First-principles data

Formula; System; Functional; Remark; Quadrupole coupling C_Q of ²H [MHz]; Field-gradient asymmetry η
amorphous phase of InGaZnO4 (270 K/ps quench); "H atom (neighbours Zn at 1.66 Å (which has 3 O), Ga at 1.72 Å (4 O); nearest O at 2.44 and 2.50 Å) at an O vacancy holding one H (charge -1; as H on metal; the missing O was bonded to 1 In, 1 Ga and 1 Zn; nearest metals Zn at 1.5 Å, Ga at 2.0 Å, In at 2.8 Å, In at 3.2 Å and Ga at 3.3 Å)"; HSE06 on r2SCAN geometries; "such values missed their lab check, which had only other elements; a learned potential made the glass; it may ionize in a larger cell; metals trap two of the electrons, and in HSE06 such forms are almost never as stable as charge +1"; 0.088; 0.12
a-In2O3; "H atom (neighbours In at 1.89 Å (which has 4 O), In at 1.92 Å (4 O); nearest O at 2.69 and 2.77 Å) at an O vacancy holding two H (charge 0; as two H on metals; the missing O was bonded to 4 In; nearest metals In at 2.1 Å, In at 2.4 Å, In at 2.7 Å, In at 2.8 Å and In at 3.5 Å)"; HSE06 on r2SCAN geometries; "such values missed their lab check, which had only other elements; a learned potential made the glass; includes a lasting rearrangement of the glass"; 0.051; 0.51
amorphous In-Ga-Zn oxide (In:Ga:Zn = 1:2:1); "H atom (neighbours Ga at 1.54 Å (which has 3 O); nearest O at 2.48 and 2.50 Å) at interstitial H (charge -1; as H on metal; nearest metals Ga at 1.5 Å, Ga at 2.7 Å, In at 2.8 Å, Ga at 3.0 Å and Ga at 3.0 Å)"; DFT-r2SCAN; "such values missed their lab check, which had only other elements; a learned potential made the glass; usually not the lowest form at this charge; includes a lasting rearrangement of the glass"; 0.080; 0.07
amorphous 2:1:1 indium-gallium-zinc oxide; "H atom (neighbours Ga at 1.67 Å (which has 4 O), Zn at 1.78 Å (3 O); nearest O at 2.58 and 2.62 Å) at an O vacancy holding one H (charge +1; as H on metal; the missing O was bonded to 2 Ga and 1 Zn; nearest metals Ga at 1.9 Å, Zn at 1.9 Å, Ga at 2.4 Å, Ga at 2.4 Å and Ga at 3.4 Å)"; HSE06 on r2SCAN geometries; "such values missed their lab check, which had only other elements; a learned potential made the glass"; 0.074; 0.15